DFT results

Formula	System	Method	Remark	Result
clean m-HfO2(-111)	Cl atom (bonded to 2 Hf of the surface) of the adsorbed product of the step ZrCl4 → ZrCl3* + Cl*, adsorption density 0.76 nm⁻²	PBEsol ΔSCF on r2SCAN+rVV10 geometries	its lab check passed, but had no case like this; the product may have lower forms	core-level Cl 2p3/2 binding energy (from the vacuum level of the adsorbate-free surface, calibrated to one measured line) 203.47 eV
low-cristobalite SiO2 (101) facet carrying trimethylsilyloxy groups at 2.4/nm² and OH at 2.4/nm²	Cl atom (bonded to In; one of 3 alike) of intact adsorbed InCl3, adsorption density 0.61 nm⁻²	PBEsol ΔSCF on r2SCAN+rVV10 geometries	its lab check passed, but had no case like this; one of several forms of this termination	core-level Cl 2p3/2 binding energy (from the vacuum level of the adsorbate-free surface, calibrated to one measured line) 203.99 eV
bare TiSi2 (001) substrate (C54 phase)	Cl atom (in Cl2Sn; bonded to Sn, and to Ti of the surface; one of 2 alike) of reacted SnCl4 (split into Cl2Sn (on Si and Ti) and 2 × Cl (on Ti)), adsorption density 0.64 nm⁻²	r2SCAN ΔSCF on r2SCAN+rVV10 geometries	its lab check passed, but had no case like this; the thin slab distorts; the surface is metastable, as it has a lower form; other products may be lower	core-level Cl 2p3/2 binding energy (from the Fermi level, calibrated to one measured line) 198.44 eV
pristine p(2×2)-reconstructed Si(100) with buckled dimers	Cl atom (in Cl3Si; bonded to Si; one of 3 alike) of the adsorbed product of the step SiCl3* → SiCl2* + Cl* (earlier: Si2Cl6 dissociates at its bond to SiCl3; SiCl3 = trichlorosilyl), adsorption density 0.85 nm⁻²	r2SCAN ΔSCF on r2SCAN+rVV10 geometries	its lab check passed, but had no case like this; the product may have lower forms	core-level Cl 2p3/2 binding energy (from the vacuum level of the adsorbate-free surface, calibrated to one measured line) 204.70 eV
clean (100) surface of TiN	Cl atom (bonded to Ti of the surface; one of 2 alike) of intact adsorbed GaCl3, adsorption density 0.86 nm⁻²	RPBE ΔSCF on r2SCAN+rVV10 geometries	its lab check passed, but had no case like this; partly dissociated, with a bond stretched by over 18%; at best metastable, as a reacted form is lower	core-level Cl 2p3/2 binding energy (from the Fermi level, calibrated to one measured line) 198.15 eV
Si-terminated bare CoSi2(111) surface (outermost trilayer Si-Co-Si)	Cl atom (bonded to W; Cl-W 2.36 Å) of intact adsorbed WCl5, adsorption density 0.91 nm⁻²	RPBE ΔSCF on r2SCAN+rVV10 geometries	its lab check passed, but had no case like this; may be in another magnetic state; at best metastable, as a reacted form is lower; a charge-transfer final state, so the main line may lie higher	core-level Cl 2p3/2 binding energy (from the Fermi level, calibrated to one measured line) 197.33 eV
hydroxyl-covered anatase TiO2(001) with a terminal OH density of 4.7 × 10¹⁴ cm⁻²	Cl atom (bonded to Al; accepting an H bond from O; one of 3 alike) of intact adsorbed AlCl3, adsorption density 0.78 nm⁻²	PBEsol ΔSCF on r2SCAN+rVV10 geometries	its lab check passed, but had no case like this; the real surface's full reconstruction is left out	core-level Cl 2p3/2 binding energy (from the vacuum level of the adsorbate-free surface, calibrated to one measured line) 204.39 eV
clean Co(0001)	Cl atom (bonded to W) of intact adsorbed WCl5, adsorption density 1.19 nm⁻²	PBEsol ΔSCF on r2SCAN+rVV10 geometries	its lab check passed, but had no case like this; a charge-transfer final state, so the main line may lie higher	core-level Cl 2p3/2 binding energy (from the Fermi level, calibrated to one measured line) 197.86 eV